Simulation summary

CuBC4N4 (P-43m), Nb substituting for Cu, 1 in 4 by hybrid DFT (HSE06) (remark: doubtful: two programs disagree under PBEsol) => ΔE_sub 1.5 eV
hexagonal SrZn₅ (P6/mmm), Zn-site Cu (6-fold site), 1/30 substitution by PET-OMat-S (machine-learned potential) => ΔE_sub 0.0 eV
trigonal molybdenum mononitride (P3m1), Mo-site Ge, 1/18 substitution by DFT (PBEsol) => ΔE_sub 2.3 eV
Ni13Cu3 (Amm2), Co substituting for Ni (site 2 of 7), 1 in 26 by DFT (LDA) (remark: doubtful: it includes the strain energy of another functional's geometry) => ΔE_sub 0.1 eV